Calculated properties

cubic CuTaF$_{6}$ [Fm$\bar{3}$m, #225]
functional: r2SCAN meta-GGA
magnetization M: 0.00 μ_B/atom

tetragonal Rb$_{2}$(N$_{3}$)I [P4/mbm, #127]
functional: r²SCAN+rVV10
magnetization M: 0.00 μ_B/atom

triclinic NiSe$_{4}$S$_{2}$Br$_{2}$ [P$\bar{1}$, #2]
functional: r²SCAN+rVV10
magnetization M: 0.00 μ_B/atom

orthorhombic BaTiS$_{3}$ [Cmc2$_{1}$, #36]
functional: r2SCAN meta-GGA
magnetization M: 0.00 μ_B/atom

hexagonal Ba$_{6}$N$_{3}$Te [P6$_{3}$/m, #176]
functional: r2SCAN meta-GGA
magnetization M: 0.00 μ_B/atom

monoclinic NaMg$_{2}$AlS$_{4}$ [Cm, #8]
functional: r²SCAN+rVV10
magnetization M: 0.00 μ_B/atom

tetragonal Ti$_{2}$Co$_{2}$Sn [P4/mbm, #127]
functional: r2SCAN meta-GGA
remark: the magnetic order is undecided
magnetization M: 0.07 μ_B/atom

hexagonal EuAg$_{5}$ [P6/mmm, #191]
functional: DFT (PBE)
magnetization M: 1.20 μ_B/atom